At the r2SCAN level, NaPrTe2 (Fd-3m) shows a mass density of 5.10 g cm⁻³ and an energy above the lowest-energy combination of other phases of -79 meV/atom.
At the r2SCAN+U level, LiFe5O8 (R-3m) shows a mass density of 4.75 g cm⁻³. Experimentally, LiFe5O8 (inverse spinel) has a density of 4.752 g/cm³.
According to r2SCAN+U, TlCoF4 (P4/nmm) has a mass density of 5.92 g cm⁻³ and an energy above the lowest-energy combination of other phases of 81 meV/atom.
According to r2SCAN, LiCr2O4 (Fd-3m) has a mass density of 4.23 g cm⁻³, an energy above the lowest-energy combination of other phases of 15 meV/atom, an energy of cohesion of 5.17 eV/atom and a DOS(EF) of 0.56 per eV per atom.
According to r2SCAN, LaPt4Si2 (P42/mnm) has a mass density of 13.56 g cm⁻³, an energy above the lowest-energy combination of other phases of 122 meV/atom, an energy of cohesion of 6.11 eV/atom and a DOS(EF) of 0.52 per eV per atom.
According to r2SCAN, willemite (zinc silicate) has a mass density of 4.26 g cm⁻³, an energy above the lowest-energy combination of other phases of -33 meV/atom and an energy of cohesion of 4.97 eV/atom. Experiment gives it a density of 3.9 g/cm³ (willemite).
At the r2SCAN level, LiMgAlH6 (P-421m) shows a mass density of 1.31 g cm⁻³ and an energy of cohesion of 2.55 eV/atom.
According to r2SCAN+rVV10, mercurous oxide (Pccn) has a mass density of 11.51 g cm⁻³, an energy above the lowest-energy combination of other phases of 46 meV/atom and an energy of cohesion of 1.70 eV/atom.